First-principles data

When GaMg [I41/a, No. 88] is calculated with r2SCAN meta-GGA, the bare conduction-electron plasma energy E_p is 4.98 eV, the minimum unscreened plasma energy over polarizations is 4.02 eV, the first (lowest) plasmon energy is 13.37 eV, the Q_LSP (−ε′/ε″) at 633 nm is 0.32, the opaque-surface solar absorptance α_sol is 28 % and the VLT (10 nm film) is 9 %.
When AgIr2Y2 [Immm, No. 71] is calculated with r2SCAN meta-GGA, the bare conduction-electron plasma energy E_p is 4.11 eV, the minimum unscreened plasma energy over polarizations is 3.73 eV, the first (lowest) plasmon energy is 12.79 eV, the Q_LSP (−ε′/ε″) at 633 nm is 0.00, the opaque-surface solar absorptance α_sol is 47 % and the VLT (10 nm film) is 30 %.